Computed values

According to HISS, tetragonal HfSc3Ga4Sb4 (I4mm) has a calculated bandgap of 0.00 eV.
According to HSE06, tetragonal KRbRuSe2Cl4 (I-4m2) has a calculated bandgap of 0.79 eV.
At the r2SCAN level, CsBaP (P4/nmm) shows a calculated bandgap of 1.19 eV.
At the GLLB-SC level, cubic LiTiRhPb (F-43m) shows a calculated bandgap of 1.38 eV.
According to HISS, HgPb2ICl3 (Cm) has a calculated bandgap of 2.78 eV.
At the LDA (VWN) level, tetragonal CaZrCu2 (P4/mmm) shows a calculated bandgap of 0.00 eV.
At the HSE06 level, orthorhombic Pd6CuAu2Zn3 (Cmmm) shows a calculated bandgap of 0.00 eV.
At the r²SCAN+D3(BJ)-ATM level, orthorhombic V3Nb3Pt2 (Pmm2) shows a calculated bandgap of 0.00 eV.